Computed values

| crystal | symmetry | system | method | result | experimental value |
|---|---|---|---|---|---|
| Nb2S5 | Cmmm | - | DFT-LDA | density ρ 3.510 g cm⁻³; mean nearest-neighbour distance 2.359 Å; a-axis lattice constant 4.831 Å; cell length b 14.41 Å; unit-cell parameter c 4.703 Å; minimum Nb–neighbor distance d_min 2.326 Å | - |
| Cu3Mg2O5 | Imm2 | - | GGA-PBEsol | density ρ 5.040 g cm⁻³; mean nearest-neighbour distance 1.953 Å; a-axis lattice constant 3.604 Å; cell length b 17.78 Å; unit-cell parameter c 3.282 Å; mean bond length between the Cu site and its 4 nearest neighbours 1.944 Å | - |
| δ-WN | P-6m2 | - | GGA-PBE | density ρ 15.83 g cm⁻³; mean nearest-neighbour distance 2.205 Å; a-axis lattice constant 2.869 Å; unit-cell parameter c 2.911 Å; mean bond length between the N site and its 6 nearest neighbours 2.205 Å | density 15940 kg/m³, or 15.94 g/cm³ (hexagonal), a = 2.893, c = 2.826 Å (delta, hexagonal) |
| Bi4Au | Ccce | - | GGA-PBE | density ρ 11.18 g cm⁻³; mean nearest-neighbour distance 2.981 Å; a-axis lattice constant 6.714 Å; cell length b 13.34 Å; unit-cell parameter c 6.852 Å; mean bond length between the Bi site and its 4 nearest neighbours 3.186 Å | - |
| 3C-carborundum | F-43m | uniaxial strain ε = +1% along [001] | r²SCAN | density ρ 3.207 g cm⁻³; mean nearest-neighbour distance 1.889 Å; shortest Si–neighbor distance in the first coordination shell 1.889 Å; first-shell Si bond distance (max.) 1.889 Å; avg. transverse strain εT -0.237 % | unstrained SiC (3C, F-43m): density 3.2 g/cm³ (300 K) |
| Co6TiZnC2 | P4/mmm | - | GGA-PBEsol | density ρ 8.022 g cm⁻³; mean nearest-neighbour distance 1.998 Å; a-axis lattice constant 3.703 Å; unit-cell parameter c 7.411 Å; mean bond length between the Zn site and its 12 nearest neighbours 2.645 Å | - |
| hexagonal close-packed aluminium | - | - | PBE+D3(BJ) | density ρ 2.822 g cm⁻³; mean nearest-neighbour distance 2.794 Å; a-axis lattice constant 2.794 Å; unit-cell parameter c 4.698 Å; mean bond length between the Al site and its 12 nearest neighbours 2.822 Å | Al (cubic, Fm-3m): density 2.7 g/cm³ (293 K) |
| Co4Ni3 | I4/mmm | - | GGA-PBEsol | density ρ 9.423 g cm⁻³; mean nearest-neighbour distance 2.438 Å; a-axis lattice constant 2.443 Å; unit-cell parameter c 24.31 Å; mean bond length between the Co site and its 12 nearest neighbours 2.443 Å | - |